{"compound": "an O vacancy near the interface of orthorhombic Hf0.5Zr0.5O2(100) on amorphous SiO2", "system": "1.8 Å into the amorphous SiO2 from interface 1, total charge 0, reaction: Si-Si + HF → Si-F + H-Si", "method": "r2SCAN+rVV10", "remark": "one path at one site in one model; an end point may not be fully relaxed; may include a change elsewhere in the stack; the path dips below its end; the products have a lower arrangement; not checked against measurements", "energy change from the isolated neutral site and gaseous HF to the final state [eV]": -0.74}
{"compound": "normal Ge-Ge bond in the near-interface region of GeO₂ on (001)-oriented Ge (model 2)", "system": "0.0 Å into the Ge from interface 1, total charge 0, reaction: Ge-Ge + HF → Ge-F + H-Ge", "method": "HISS", "remark": "one path at one site in one model; may include a change elsewhere in the stack; the products have a lower arrangement; not checked against measurements", "energy change from the isolated neutral site and gaseous HF to the final state [eV]": 0.64}